Simulation summary

## tetragonal EuSO4 (europium(II) sulfate) in I41/a
PBEsol results
PBEsol band gap excluding f states (at the Hubbard-I valence): 5.9 eV